r²SCAN ΔSCF on HSE06 geometries gives an O atom (bonded to 3 Al at 1.75 to 1.93 Å; 1.2 Å from the defect's centre; 3.1 Å into the amorphous Al2O3 from the interface) at an O vacancy (charge +2; 3.1 Å into the amorphous Al2O3 from the interface) in a stack of amorphous HfO2/amorphous Al2O3 heterostructure (remark: atoms' shifts narrowly missed their lab check; one small model of the interface; atoms move off their sites; the defect has rebonded away from its first site) an O 1s CLS vs. the same atom with the defect absent of 1.34 eV. LAK ΔSCF on r²SCAN geometries predicts that an O atom (neighbours Zn at 2.02 Å (which has 3 O), Zn at 2.11 Å (4 O), In at 2.20 Å (5 O), In at 2.22 Å (5 O); 3.0 Å from the defect) at an O vacancy holding one H (charge +1; as H on metal; the missing O was bonded to 4 Zn; nearest metals Zn at 1.9 Å, Zn at 2.0 Å, Zn at 2.2 Å, Zn at 2.3 Å and Zn at 2.7 Å) in amorphous In-Zn-O with In:Zn = 1:5 (remark: not checked against measurements; a learned potential made the glass; without the cell's charged background, about 0.2 eV higher per unit of positive charge) has an O 1s BE shift vs. mean O BE of the defect-free film of 0.23 eV. r²SCAN ΔSCF gives Y at the Hf position adjacent to Si at the Hf position (YHf–SiHf) in m-hafnia (charge -1, atom: O with 1 Si at 1.64 Å, 1 Hf at 2.22 Å and 1 Y at 2.33 Å, 1.6 Å from the defect) (remark: such values missed their lab check) an O 1s binding energy shift with respect to the corresponding site in the pristine bulk of 0.42 eV, an O 1s BE shift referenced to the mean over O sites in the pristine host of 0.18 eV, an initial-state component of the oxygen 1s XPS chemical shift, referenced to the same crystallographic site in the defect-free host of 0.03 eV and a final-state relaxation contribution to the O 1s BE shift from the perfect-lattice value at the same site of 0.39 eV. HSE06 ΔSCF predicts that an O atom (bonded to 2 Si at 1.62 to 1.64 Å with an angle of 146°; 1.8 Å from the defect's centre; 2.6 Å into the amorphous SiO2 from the interface) at interstitial H (charge +1; 1.7 Å into the amorphous SiO2 from the interface) in a stack of m-HfO2(001)/a-SiO2 heterostructure (remark: atoms' shifts narrowly missed their lab check; one small model of the interface) has an O 1s CLS vs. the same atom with the defect absent of 0.84 eV. PBEsol ΔSCF on r²SCAN geometries predicts that Li at the Ga position adjacent to In at the Ga position (LiGa–InGa) in β-gallium(III) oxide (charge -2, on the Ga site with 6 O at 1.94 to 2.07 Å, atom: O with 2 Ga at 1.81 to 1.97 Å, 1 Li at 2.10 Å and 1 In at 2.13 Å, 2.1 Å from the defect) (remark: such values missed their lab check) has an O 1s binding energy shift with respect to the corresponding site in the pristine bulk of -1.33 eV and an O 1s BE shift referenced to the mean over O sites in the pristine host of -1.22 eV. r²SCAN ΔSCF on HSE06 geometries predicts that an O atom (bonded to 4 Ga at 1.97 to 2.19 Å; 0.2 Å from the defect's centre; 1.4 Å into the GaN from the interface at the Ga face (0001) of GaN) at an N vacancy (charge 0; spin moment 1 μB; 1.3 Å into the GaN from the interface at the Ga face (0001) of GaN) in a stack of polar-oriented GaN with SiO2 overlayers (remark: atoms' shifts narrowly missed their lab check; one small model of the interface; the mean of any spin-split line; atoms move off their sites) has an O 1s CLS vs. the same atom with the defect absent of 1.26 eV. LAK ΔSCF on r²SCAN geometries predicts that an O atom (neighbours Ga at 1.86 Å (which has 5 O), In at 2.07 Å (4 O), In at 2.16 Å (5 O); 2.78 Å from the defect) at an O vacancy (charge 0; the missing O was bonded to 3 In and 1 Ga; nearest metals Ga at 1.6 Å, In at 2.1 Å, In at 2.3 Å, In at 2.6 Å and In at 3.2 Å) in amorphous In-Ga-O with In:Ga = 1:1 (remark: not checked against measurements; a learned potential made the glass) has an O 1s BE shift vs. mean O BE of the defect-free film of -0.14 eV. PBEsol ΔSCF on HSE06 geometries gives an O atom (bonded to 3 Al at 1.73 to 1.87 Å; 2.4 Å from the defect's centre; 2.0 Å into the amorphous Al2O3 from the interface) at an O vacancy (charge +2; 1.0 Å into the amorphous Al2O3 from the interface) in a stack of amorphous Al2O3 layer on beta-Ga2O3(-201) (remark: atoms' shifts narrowly missed their lab check; one small model of the interface; the glass has partly ordered; includes this model's interface dipole) a ΔBE of the O 1s level relative to the mean β-Ga2O3 line without the defect of 1.36 eV, an initial-state part of the O 1s shift (relative to the mean line inside the β-Ga2O3 without the defect) of 0.37 eV and a final-state (screening) part of the O 1s shift (relative to the mean line inside the β-Ga2O3 without the defect) of 0.99 eV. HSE06 ΔSCF on r²SCAN geometries gives Cd on Ga's site next to O on P's site in zinc-blende GaP (F-43m) (charge 0, atom: O with 3 Ga at 2.06 Å and 1 Cd at 2.59 Å, part of the defect) (remark: such values missed their lab check; one k-point can split like atoms by about 0.3 eV) an O 1s BE shift referenced to the oxygen-on-phosphorus defect with charge +1 of -0.12 eV. HSE06 ΔSCF on r²SCAN geometries gives an O atom (of a hydroxyl; neighbours Zn at 1.98 Å (which has 4 O), Zn at 2.05 Å (4 O), Zn at 2.08 Å (4 O); H at 0.997 Å; 1.0 Å from the defect) at interstitial H (charge +1; as a hydroxyl; nearest metals Zn at 2.4 Å, Zn at 2.4 Å, Zn at 2.5 Å, Ga at 2.6 Å and Zn at 2.6 Å) in amorphous oxide with a metal composition of In:Ga:Zn = 1:3:6 (remark: a learned potential made the glass; without the cell's charged background, about 0.2 eV higher per unit of positive charge) an O 1s BE shift vs. mean O BE of the defect-free film of 1.17 eV. HSE06 ΔSCF on r²SCAN geometries predicts that an O atom (neighbours Zn at 1.98 Å (which has 4 O), Zn at 2.04 Å (4 O), In at 2.18 Å (5 O), In at 2.26 Å (5 O); 2.41 Å from the defect) at an O vacancy (charge +2; the missing O was bonded to 2 In and 1 Zn; nearest metals Zn at 2.2 Å, In at 2.6 Å, In at 2.6 Å, Zn at 2.9 Å and In at 3.1 Å) in amorphous oxide with a metal composition of In:Ga:Zn = 3:1:2 (remark: not checked against measurements; a learned potential made the glass; without the cell's charged background, about 0.2 eV higher per unit of positive charge) has an O 1s BE shift vs. mean O BE of the defect-free film of 0.79 eV. HSE06 ΔSCF on r²SCAN geometries gives an O atom (neighbours In at 2.03 Å (which has 4 O), Zn at 2.05 Å (5 O), In at 2.09 Å (4 O); 2.8 Å from the defect) at an O vacancy holding one H (charge +1; as H on metal; the missing O was bonded to 4 In; nearest metals In at 2.1 Å, In at 2.3 Å, In at 2.5 Å, In at 2.6 Å and Ga at 3.3 Å) in amorphous In-Ga-Zn oxide (In:Ga:Zn = 4:1:1) (remark: not checked against measurements; a learned potential made the glass; without the cell's charged background, about 0.2 eV higher per unit of positive charge) an O 1s BE shift vs. mean O BE of the defect-free film of 0.26 eV. LAK ΔSCF on r²SCAN geometries gives an O atom (neighbours Ga at 1.83 Å (which has 4 O), In at 2.12 Å (4 O), In at 2.13 Å (4 O); 2.69 Å from the defect) at an O vacancy (charge 0; the missing O was bonded to 3 In; nearest metals In at 1.4 Å, In at 2.1 Å, In at 2.2 Å, Ga at 3.1 Å and Zn at 3.3 Å) in amorphous oxide with a metal composition of In:Ga:Zn = 2:3:1 (remark: not checked against measurements; a learned potential made the glass) an O 1s BE shift vs. mean O BE of the defect-free film of -0.13 eV. HSE06 ΔSCF on r²SCAN+rVV10 geometries predicts that an O atom (bonded to C; O-C 1.14 Å) of intact adsorbed Mo(CO)6 on bare hexagonal La2O3(0001) surface (coverage 0.83 per nm²) (remark: not checked against measurements; a bond of the surface opens; a little less sure, as it converged slowly) has a core-level O 1s binding-energy shift relative to O bonded to C in gaseous hexacarbonylmolybdenum of -1.60 eV. PBEsol ΔSCF on r²SCAN geometries predicts that an O atom (bonded to 3 Hf at 2.01 to 2.22 Å; 2.9 Å from the defect's centre; 4.8 Å into the monoclinic HfO2(001) from the electrode's outer plane) at Cl on O's site (2.2 Å into the monoclinic HfO2(001) from the electrode's outer plane) in a stack of monoclinic HfO2(001) between Ti3AlC(001) electrodes (remark: atoms' shifts narrowly missed their lab check; one small model of the interface; the stack's own moments are left out) has an O 1s CLS vs. the same atom with the defect absent of -0.22 eV, an O 1s binding-energy shift excluding final-state screening, vs. the same atom with no defect of -0.29 eV and an O 1s ΔBE, final-state part (with defect minus without, same atom) of 0.07 eV. PBEsol ΔSCF on HSE06 geometries predicts that an O atom (bonded to 1 Si at 1.61 Å and 1 Zr at 1.98 Å with an angle of 145°; 4.9 Å from the defect's centre; 0.4 Å into the amorphous SiO2 from the SiO2/Hf0.5Zr0.5O2 interface nearest the channel's lower face) at interstitial H (charge -1; 2.2 Å into the amorphous SiO2 from the SiO2/Hf0.5Zr0.5O2 interface nearest the channel's lower face) in a stack of Hf0.5Zr0.5O2/SiO2/(001) Si heterostructure (remark: atoms' shifts narrowly missed their lab check; one small model of the interface) has a ΔE_B(O 1s) relative to the average inside the defect-free amorphous SiO2 on the upper channel surface of -1.55 eV, an initial-state contribution to the O 1s core-level shift, referenced to the mean line in the defect-free amorphous SiO2 on the channel's upper face of -0.87 eV and a final-state (screening) part of the O 1s shift relative to the mean line inside the amorphous SiO2 on the channel's upper face without the defect of -0.68 eV. LAK ΔSCF on r²SCAN geometries predicts that an O atom (of a hydroxyl; neighbours Ga at 1.84 Å (which has 4 O), Ga at 1.92 Å (5 O); H at 0.993 Å; 0.99 Å from the defect) at interstitial H (charge +1; as a hydroxyl; nearest metals Ga at 2.3 Å, Ga at 2.4 Å, Ga at 2.6 Å, Ga at 3.3 Å and Ga at 3.3 Å) in amorphous Ga-Zn-O with Ga:Zn = 2:1 (remark: a learned potential made the glass; without the cell's charged background, about 0.2 eV higher per unit of positive charge) has an O 1s BE shift vs. mean O BE of the defect-free film of 1.32 eV. r²SCAN ΔSCF gives an O atom (neighbours Ga at 1.88 Å (which has 5 O), Zn at 1.94 Å (5 O), Zn at 2.03 Å (4 O), In at 2.31 Å (6 O); 2.54 Å from the defect) at interstitial H (charge -1; as H on metal; nearest metals Zn at 1.7 Å, Zn at 1.9 Å, In at 2.3 Å, Ga at 2.4 Å and Zn at 3.1 Å) in amorphous oxide with a metal composition of In:Ga:Zn = 5:1:3 (remark: not checked against measurements; a learned potential made the glass; usually not the lowest form at this charge; without the cell's charged background, about 0.2 eV higher per unit of positive charge) an O 1s BE shift vs. mean O BE of the defect-free film of -0.28 eV. HSE06 ΔSCF predicts that an O atom (bonded to 1 H at 1.05 Å and 2 Si at 1.72 to 1.73 Å; bonded to the added H; 4.2 Å into the amorphous SiO2 from the interface) at interstitial H (charge +1; 4.8 Å into the amorphous SiO2 from the interface) in a stack of SiO2/Si0.75Ge0.25(001) strained to Si (remark: atoms' shifts narrowly missed their lab check; one small model of the interface; the alloy is an ordered stand-in) has an O 1s chemical shift from the average binding energy in the bulk-like region of the amorphous SiO2 in the absence of the defect of 2.92 eV. HSE06 ΔSCF on r²SCAN geometries gives an O atom (neighbours Zn at 2.00 Å (which has 4 O), In at 2.08 Å (5 O), In at 2.23 Å (6 O), In at 2.27 Å (6 O)) in amorphous oxide with a metal composition of In:Ga:Zn = 3:2:1 (defect-free, quenched sample 7) (remark: not checked against measurements; a learned potential made the glass) an O 1s BE shift vs. mean O BE of the defect-free film of 0.17 eV. HSE06 ΔSCF gives an O atom (bonded to 2 Si at 1.59 to 1.60 Å with an angle of 139°; 4.8 Å from the defect's centre; 3.5 Å into the amorphous SiO2 from the interface at the C face (000-1) of 4H-SiC) at an O vacancy (charge 0; 4.3 Å into the amorphous SiO2 from the interface at the C face (000-1) of 4H-SiC) in a stack of nitrided SiO2/4H-SiC (polar faces) (remark: atoms' shifts narrowly missed their lab check; one small model of the interface) an O 1s chemical shift from the average binding energy in the bulk-like region of the amorphous SiO2 in the absence of the defect of -0.14 eV. PBEsol ΔSCF on HSE06 geometries predicts that an O atom (bonded to 1 O at 1.46 Å and 2 Hf at 2.25 to 2.29 Å; bonded to the added O; 1.9 Å into the amorphous HfO2 from the interface) at interstitial O (charge 0; 0.5 Å into the amorphous HfO2 from the interface) in a stack of amorphous HfO2 on amorphous InGaZnO4 (remark: atoms' shifts narrowly missed their lab check; one small model of the interface) has an O 1s chemical shift from the average binding energy in the bulk-like region of the amorphous HfO2 in the absence of the defect of 2.36 eV, an oxygen 1s chemical shift excluding final-state screening, referred to the average photoemission line inside the amorphous HfO2 film without the defect of 2.28 eV and an O 1s final-state shift, referenced to the mean peak position in the interior of the pristine amorphous HfO2 of 0.08 eV. HSE06 ΔSCF on r²SCAN geometries gives a Zr monovacancy adjacent to Ta at the Hf position (VZr–TaHf) in ordered Hf0.5Zr0.5O2 (Pc, #7) (polar orthorhombic phase, Hf and Zr in alternate (001) planes, charge -1, atom: O with 1 O at 1.49 Å and 1 Hf at 2.12 Å, 1.7 Å from the defect) (remark: such values missed their lab check) an O 1s binding energy shift with respect to the corresponding site in the pristine bulk of 1.39 eV and an O 1s BE shift referenced to the mean over O sites in the pristine host of 1.16 eV. r²SCAN ΔSCF gives Ag at the Ti position (AgTi) in tetragonal STO (I4/mcm, #140) (charge -3, atom: O with 1 Ti at 1.78 Å, 1 Ag at 2.22 Å and 4 Sr at 2.49 to 3.09 Å, 2.2 Å from the defect) (remark: such values missed their lab check) an O 1s binding energy shift with respect to the corresponding site in the pristine bulk of -0.27 eV, an O 1s BE shift referenced to the mean over O sites in the pristine host of -0.28 eV, an initial-state component of the oxygen 1s XPS chemical shift, referenced to the same crystallographic site in the defect-free host of -0.24 eV and a final-state relaxation contribution to the O 1s BE shift from the perfect-lattice value at the same site of -0.03 eV. HSE06 ΔSCF on r²SCAN geometries gives an O atom (of a hydroxyl; neighbours Zn at 2.01 Å (which has 4 O), In at 2.17 Å (5 O); H at 0.968 Å; 0.97 Å from the defect) at interstitial H (charge +1; as a hydroxyl; nearest metals Zn at 2.4 Å, In at 2.7 Å, In at 2.8 Å, In at 3.0 Å and In at 3.5 Å) in amorphous In-Zn oxide (In:Zn = 5:1) (remark: a learned potential made the glass; without the cell's charged background, about 0.2 eV higher per unit of positive charge) an O 1s BE shift vs. mean O BE of the defect-free film of 1.25 eV. HSE06 ΔSCF on r²SCAN+rVV10 geometries predicts that an O atom (in C2H7O3Si; bonded to C and Si; one of 2 alike) of the adsorbed product of the step O-Si(nPr)(OMe)2* + H2O → O-Si(OH)(OMe)2* + C3H8 (earlier: Si(nPr)(OMe)3 binds at O-H and loses OMe as MeOH) on low-cristobalite SiO2 (101) facet terminated by single silanols at 4.9/nm² (coverage 0.61 per nm²) (remark: not checked against measurements; the product may have lower forms) has a core-level O 1s binding-energy shift (relative to O bonded to C and Si in gaseous Si(nPr)(OMe)3) of 0.45 eV. HSE06 ΔSCF on r²SCAN geometries predicts that an O atom (of a hydroxyl; neighbours In at 2.21 Å (which has 6 O), In at 2.27 Å (5 O); H at 0.970 Å; 0.97 Å from the defect) at interstitial H (charge -1; as a hydroxyl; nearest metals Zn at 2.3 Å, In at 2.5 Å, In at 2.7 Å, In at 2.8 Å and In at 2.9 Å) in amorphous In-Zn-O with In:Zn = 2:1 (remark: a learned potential made the glass; it may ionize in a larger cell; metals trap two of the electrons, and in HSE06 such forms are almost never as stable as charge +1; without the cell's charged background, about 0.2 eV higher per unit of positive charge) has an O 1s BE shift vs. mean O BE of the defect-free film of 1.06 eV. r²SCAN ΔSCF gives an O atom (of a hydroxyl; neighbours Ga at 2.19 Å (which has 6 O), In at 2.25 Å (5 O), In at 2.31 Å (6 O); H at 0.971 Å; 0.97 Å from the defect) at interstitial H (charge +1; as a hydroxyl; nearest metals Ga at 2.5 Å, In at 2.6 Å, Ga at 2.6 Å, In at 2.6 Å and Ga at 2.7 Å) in amorphous In-Ga-O with In:Ga = 1:5 (remark: a learned potential made the glass; without the cell's charged background, about 0.2 eV higher per unit of positive charge) an O 1s BE shift vs. mean O BE of the defect-free film of 1.45 eV. HSE06 ΔSCF on r²SCAN geometries gives an O atom (neighbours Ga at 1.81 Å (which has 4 O), Zn at 2.08 Å (5 O), In at 2.14 Å (5 O); 2.91 Å from the defect) at interstitial H (charge -1; as H on metal; nearest metals Ga at 1.6 Å, Zn at 2.6 Å, Ga at 2.8 Å, Zn at 2.9 Å and In at 3.0 Å) in amorphous oxide with a metal composition of In:Ga:Zn = 1:2:1 (remark: not checked against measurements; a learned potential made the glass; usually not the lowest form at this charge; includes a lasting rearrangement of the glass; without the cell's charged background, about 0.2 eV higher per unit of positive charge) an O 1s BE shift vs. mean O BE of the defect-free film of -0.23 eV. r²SCAN ΔSCF on HSE06 geometries predicts that an O atom (bonded to 1 H at 1.01 Å and 2 Ge at 1.89 to 1.98 Å; bonded to the added H; 0.6 Å into the amorphous GeO2 from the interface) at interstitial H (charge +1; 1.0 Å into the amorphous GeO2 from the interface) in a stack of GeO2 on Ge(001) (remark: atoms' shifts narrowly missed their lab check; one small model of the interface) has an O 1s CLS vs. the same atom with the defect absent of 2.27 eV. PBEsol ΔSCF on HSE06 geometries predicts that an O atom (bonded to 4 Al at 1.89 to 2.03 Å; 2.3 Å from the defect's centre; 3.1 Å into the amorphous Al2O3 from the interface at the N face (000-1) of Al0.25Ga0.75N) at an O vacancy (charge +2; 1.7 Å into the amorphous Al2O3 from the interface at the N face (000-1) of Al0.25Ga0.75N) in a stack of Al2O3 on Al0.25Ga0.75N(0001) (remark: atoms' shifts narrowly missed their lab check; one small model of the interface; the glass has partly ordered; includes a wider rearrangement of the stack) has an O 1s chemical shift from the average binding energy in the bulk-like region of the amorphous Al2O3 in the absence of the defect of 2.29 eV, an oxygen 1s chemical shift excluding final-state screening, referred to the average photoemission line inside the amorphous Al2O3 film without the defect of 2.56 eV and an O 1s final-state shift, referenced to the mean peak position in the interior of the pristine amorphous Al2O3 of -0.27 eV. LAK ΔSCF on r²SCAN geometries predicts that an O atom (of a hydroxyl; neighbours Ga at 1.93 Å (which has 4 O), Zn at 2.06 Å (4 O), In at 2.31 Å (6 O); H at 0.982 Å; 0.98 Å from the defect) at interstitial H (charge +1; as a hydroxyl; nearest metals Ga at 2.4 Å, Zn at 2.5 Å, Ga at 2.7 Å, Zn at 2.8 Å and In at 2.9 Å) in amorphous oxide with a metal composition of In:Ga:Zn = 1:1:2 (remark: a learned potential made the glass; without the cell's charged background, about 0.2 eV higher per unit of positive charge) has an O 1s BE shift vs. mean O BE of the defect-free film of 2.50 eV.